Simulation summary

MACE-MPA-0 (machine-learned potential) run on ordered NbAs0.125P0.875 (Cmm2), (010)-plane biaxial strain: -0.8% (remark: without LO-TO splitting) finished: highest phonon wavenumber at q = 0 (without LO–TO splitting) = 298 cm^-1
DFT-PBEsol run on Ti2WCu6 (P6/mmm) finished: minimum optical phonon frequency ω_min at the Γ point (imaginary modes negative) = 95.29 cm^-1, ab-plane electron-phonon resistivity at 300 K = 34.62 μΩ cm, 300 K lattice-scattering resistivity along c = 8.236 μΩ cm, λep = 0.219, electron mean free path λ (300 K) = 8.982 nm
SevenNet-l3i5 (machine-learned potential) run on L10 CoPt (P4/mmm), +1% [001] uniaxial strain (remark: without LO-TO splitting) finished: highest phonon wavenumber at q = 0 (without LO–TO splitting) = 219 cm^-1
MS2 run on Al3P2As (P3m1) finished: electron effective mass = 0.33 mₑ
rSCAN run on Nb2W2RuC5 (P3m1) finished: calculated band gap Eg = 0.0 eV
rSCAN run on half-Heusler MgCuSb finished: formation enthalpy = -0.3 eV atom⁻¹
DFT-r2SCAN run on Cd5Cu (Pmmm) finished: calculated band gap Eg = 0.0 eV
HSE12+SOC run on ordered Y3Al0.5Ga0.5N (Fm-3m) finished: mean atomic volume = 21 Å3/atom
r2SCAN+rVV10 run on Co2B (C2/m) finished: formation enthalpy = -0.2 eV atom⁻¹
rVV10 run on GeBiTe3 (P-31m) finished: bulk modulus = 26 GPa
DFT-r2SCAN run on MoRu (Pmma) finished: mean atomic volume = 15 Å3/atom
r2SCAN+rVV10 run on LuO3 (Cmcm), (001)-plane biaxial strain: +1% finished: mean atomic volume = 11 Å3/atom